Simulation summary

Formula & Symmetry & Theory & Remark & net magnetic moment μ [μ_B/atom] \\
\hline
LaVO$_{4}$ & P2$_{1}$/c, #14 & r2SCAN & - & 0.00 \\
LaPt$_{3}$Be$_{2}$ & Cmmm, #65 & r2SCAN & - & 0.00 \\
VW$_{11}$O$_{33}$ & P1, #1 & r2SCAN & the magnetic order is undecided & 0.01 \\
Sr$_{2}$SnGeTe$_{4}$ & R-3m, #166 & r2SCAN & - & 0.00 \\